Computed values

Compound  Symmetry  Case  Theory  Remark  Result
BaLa2Ir  R-3m  -  AM05  doubtful  average band velocity magnitude at EF 2.931 10⁵ m/s
cadmium(II) selenide  Fm-3m  [110]–[001] shear strain: +3.6%  MS-B86bl  -  average band velocity magnitude at EF 3.571 10⁵ m/s; strain energy per atom 2.575 meV per atom; tangential stress 0.993 GPa
HfZr2In  P4/mmm  -  HSE06 hybrid DFT  doubtful  average band velocity magnitude at EF 4.514 10⁵ m/s
Cu3Au-type PtCu3  -  -1.5% uniaxial strain parallel to [110]  r2SCAN meta-GGA  doubtful  average band velocity magnitude at EF 5.559 10⁵ m/s
HfSc2Cu  P4/mmm  -  WC  doubtful  average band velocity magnitude at EF 2.699 10⁵ m/s
ThPb  Pm-3m  -  r2SCAN+SOC  doubtful  average band velocity magnitude at EF 2.535 10⁵ m/s
titanium(IV) selenide  R-3m  under biaxial strain of +1.6% in the (0001) plane  rev-vdW-DF2  -  average band velocity magnitude at EF 3.526 10⁵ m/s; strain energy per atom 3.785 meV per atom; mean biaxial stress (tension positive) 1.752 GPa
indium monobismuthide  P-6m2  +1% uniaxial strain parallel to [0001]  DFT (PBEsol)  -  average band velocity magnitude at EF 9.699 10⁵ m/s; strain energy per atom 0.481 meV per atom; tension-positive uniaxial stress 0.663 GPa
boron monosulfide  P6_3mc  -  DFT-LDA  doubtful  average band velocity magnitude at EF 7.358 10⁵ m/s
ZrPdHg2  P4/mmm  -  HSE06 hybrid DFT  doubtful  average band velocity magnitude at EF 6.098 10⁵ m/s
W3Al  P4/mmm  -  HSE06 hybrid DFT  doubtful  average band velocity magnitude at EF 5.529 10⁵ m/s
B19 WIr  Pmma  +1.2% uniaxial strain along [001]  OFR2  doubtful  average band velocity magnitude at EF 5.303 10⁵ m/s
AgPd2Zn  P4/mmm  initial symmetry P4/mmm  rMS-RPBEl  doubtful  average band velocity magnitude at EF 9.279 10⁵ m/s
LaHg2Tl  Fm-3m  -  DFT-LDA  -  average band velocity magnitude at EF 6.033 10⁵ m/s; shear modulus (VRH average) 14.01 GPa; aggregate Young's modulus Y (VRH) 39.30 GPa; second-order elastic constant C11 75.33 GPa; second-order elastic constant C12 63.26 GPa; second-order elastic constant C44 24.35 GPa
RuGe2  P4/mmm  in the RuSi2 lattice  SCAN  doubtful  average band velocity magnitude at EF 4.076 10⁵ m/s
ZnIr2Ge  Fm-3m  -  DFT-LDA  doubtful  average band velocity magnitude at EF 3.485 10⁵ m/s
Ba2IrAu  R3m  +2.4% biaxial strain in the (0001) plane, other dimensions held  DFT-LDA  -  average band velocity magnitude at EF 2.086 10⁵ m/s; strain energy per atom 15.54 meV per atom; mean biaxial stress (tension positive) 2.849 GPa
MgIn  C2/m  -  vdW-DF-cx  doubtful  average band velocity magnitude at EF 11.19 10⁵ m/s
ScSb  Pm-3m  -  LAK  doubtful  average band velocity magnitude at EF 3.218 10⁵ m/s
MnPdPtNi  Pmmm  in the MnCoPtNi lattice  vdW-DF2  doubtful  average band velocity magnitude at EF 3.152 10⁵ m/s
Ti3Sn  Pm-3m  +1.12% shear strain between [110] and [001]  r2SCAN meta-GGA  doubtful  average band velocity magnitude at EF 1.894 10⁵ m/s
RhPd3  Pmmm  -  r2SCAN meta-GGA  -  average band velocity magnitude at EF 3.689 10⁵ m/s; spin polarisation in the vicinity of the Fermi level -44.37 %
L12 FePd3  Pm-3m  at 5 GPa  WC  doubtful  average band velocity magnitude at EF 3.037 10⁵ m/s
Cu3Au-type Ni3Sn  -  under biaxial strain of +0.5% in the (001) plane  r2SCAN meta-GGA  -  average band velocity magnitude at EF 1.515 10⁵ m/s; strain energy per atom 0.433 meV per atom; mean biaxial stress (tension positive) 1.244 GPa
B2 IrAl  Pm-3m  -0.75% uniaxial strain along [001]  HSE06 hybrid DFT  doubtful  average band velocity magnitude at EF 6.461 10⁵ m/s
NiAs-type scandium monotelluride  -  -2.4% [11-20] uniaxial strain, lateral dimensions fixed  DFT (PBEsol)  doubtful  average band velocity magnitude at EF 3.204 10⁵ m/s
TiZnPb2  P4/mmm  -  DFT (PBEsol)  doubtful  average band velocity magnitude at EF 4.789 10⁵ m/s
rock-salt ZrS  Fm-3m  -  DFT (PBEsol)  -  average band velocity magnitude at EF 7.997 10⁵ m/s; shear modulus (VRH average) 55.88 GPa; aggregate Young's modulus Y (VRH) 149.0 GPa; relative energy vs. the P4/nmm polymorph 81.51 meV per atom; ν_VRH 0.333; vL (polycrystal) 6.136 km s⁻¹
MgAg2Cd  P4/mmm  -  DFT (PBEsol)  doubtful  average band velocity magnitude at EF 12.47 10⁵ m/s
AgBi2Sb  Pmmm  -  r2SCAN meta-GGA  doubtful  average band velocity magnitude at EF 7.941 10⁵ m/s
PtAg3  Pm-3m  -  WC  -  average band velocity magnitude at EF 8.245 10⁵ m/s
Pd3Al  Cmmm  -  HSE03  doubtful  average band velocity magnitude at EF 5.128 10⁵ m/s